Simulation summary

nitrided SiO2 film on the Si(001) substrate, Si atom (bonded to 1 O at 1.66 Å, 1 N at 1.70 Å and 2 Si at 2.33 to 2.42 Å; bonded to the added N; 1.1 Å into the Si from the interface) at a regular Si-Si bond with added N (charge -1; 1.0 Å into the Si from the interface) in a stack / r²SCAN ΔSCF on HSE06 geometries (remark: atoms' shifts narrowly missed their lab check; one small model of the interface; the frozen core made Si's shifts 12% too large in test molecules) / Si 2p binding energy shift with respect to the same atom without the defect -0.14 eV
amorphous Hf0.5Zr0.5O2 on amorphous SiO2, Si atom (bonded to 3 O at 1.60 to 1.65 Å and 1 Si at 2.58 Å; 1.4 Å from the defect's centre; 3.4 Å into the amorphous SiO2 from the interface) at an O vacancy (charge 0; 3.1 Å into the amorphous SiO2 from the interface) in a stack / HSE06 ΔSCF (remark: atoms' shifts narrowly missed their lab check; one small model of the interface; the frozen core made Si's shifts 12% too large in test molecules) / core-level shift (CLS) of Si 2p from its mean binding energy inside the pristine (defect-free) amorphous SiO2 -0.38 eV
SiO2 on 4H-SiC(11-20), Si atom (bonded to 2 O at 1.62 to 1.84 Å and 2 C at 1.85 to 1.87 Å; 1.9 Å from the defect's centre; 0.7 Å into the 4H-SiC from the interface) at a C vacancy (charge +2; 0.8 Å into the 4H-SiC from the interface) in a stack / PBEsol ΔSCF on HSE06 geometries (remark: atoms' shifts narrowly missed their lab check; one small model of the interface; atoms move off their sites; the frozen core made Si's shifts 12% too large in test molecules) / Si 2p CLS vs. the mean BE inside defect-free 4H-SiC 2.59 eV / Si 2p ΔBE (initial-state part, ref. mean BE inside 4H-SiC without the defect) 2.17 eV / Si 2p CLS, final-state part (ref. mean line inside defect-free 4H-SiC) 0.42 eV
SiO2 on Si0.75Ge0.25(110) strained to Si, Si atom (bonded to 1 O at 1.87 Å and 3 Si at 2.34 to 2.38 Å; 2.5 Å from the defect's centre; 0.8 Å into the Si0.75Ge0.25 from the interface) at interstitial H (charge +1; 1.2 Å into the amorphous SiO2 from the interface) in a stack / PBEsol ΔSCF on HSE06 geometries (remark: atoms' shifts narrowly missed their lab check; one small model of the interface; the frozen core made Si's shifts 12% too large in test molecules) / Si 2p core-level shift relative to the mean binding energy inside defect-free Si0.75Ge0.25 1.35 eV / Si 2p binding energy shift due to initial-state effects, relative to the line averaged over the Si0.75Ge0.25 interior before the defect is introduced 1.24 eV / Si 2p final-state shift vs. the average peak position in the interior of the pristine Si0.75Ge0.25 0.11 eV
m-HfO2(001)/a-SiO2 heterostructure, Si atom (bonded to 1 F at 1.57 Å and 3 O at 1.61 to 1.67 Å; bonded to the added F; 1.4 Å into the amorphous SiO2 from the interface) at an O vacancy with added 2 F (charge 0; 0.1 Å into the amorphous SiO2 from the interface) in a stack / PBEsol ΔSCF on HSE06 geometries (remark: atoms' shifts narrowly missed their lab check; one small model of the interface; atoms move off their sites; the frozen core made Si's shifts 12% too large in test molecules) / Si 2p binding energy shift with respect to the same atom without the defect 0.75 eV / ΔEB^initial(Si 2p) vs. the same atom without the defect 0.48 eV / final-state (screening) contribution to the Si 2p binding energy shift relative to the same atom in the defect-free structure 0.27 eV
Al2O3/Si(001) interface, Si atom (bonded to 1 H at 1.67 Å and 4 Si at 2.35 to 2.53 Å; bonded to the added H; 8.4 Å into the Si from the interface) at interstitial H (charge -1; 7.4 Å into the Si from the interface) in a stack / HSE06 ΔSCF (remark: atoms' shifts narrowly missed their lab check; one small model of the interface; the frozen core made Si's shifts 12% too large in test molecules) / Si 2p binding energy shift with respect to the average in the interior of defect-free silicon -0.45 eV
diamond cubic silicon in Fd-3m, Te(Si)-Sn(Si), charge 0, atom: Si with 3 Si at 2.33 to 2.34 Å and 1 Te at 2.63 Å, 2.6 Å from the defect / HSE06 ΔSCF on r²SCAN geometries (remark: such values missed their lab check; one k-point can split like atoms by about 0.3 eV; the frozen core may make Si's shifts 10 to 20% too large; less sure, as charge may have moved towards the hole) / Si 2p XPS chemical shift relative to the defect-free host 0.17 eV
Si4O5N2/Si(001) interface, Si atom (bonded to 1 H at 1.50 Å, 1 O at 1.64 Å and 2 Si at 2.36 to 2.39 Å; 3.1 Å from the defect's centre; 1.0 Å into the Si from the interface) at a regular Si-Si bond with added 2 H (charge 0; 1.0 Å into the Si from the interface) in a stack / PBEsol ΔSCF on HSE06 geometries (remark: atoms' shifts narrowly missed their lab check; one small model of the interface; a bond of the stack has broken; the frozen core made Si's shifts 12% too large in test molecules) / Si 2p binding energy shift with respect to the average in the interior of defect-free silicon 0.99 eV / Si 2p binding energy shift due to initial-state effects, relative to the line averaged over the silicon interior before the defect is introduced 0.56 eV / screening contribution to the Si 2p binding-energy shift with respect to the average inside the silicon without the defect 0.43 eV
Al0.25Ga0.75N with Si3N4 films on its polar faces, Si atom (bonded to 3 N at 1.72 to 1.82 Å; 1.7 Å from the defect's centre; 0.8 Å into the amorphous Si3N4 from the interface at the N face (000-1) of Al0.25Ga0.75N) at an N vacancy (charge +1; 0.8 Å into the Al0.25Ga0.75N from the interface at the N face (000-1) of Al0.25Ga0.75N) in a stack / HSE06 ΔSCF (remark: atoms' shifts narrowly missed their lab check; one small model of the interface; the frozen core made Si's shifts 12% too large in test molecules) / core-level shift (CLS) of Si 2p from its mean binding energy inside the pristine (defect-free) amorphous Si3N4 0.21 eV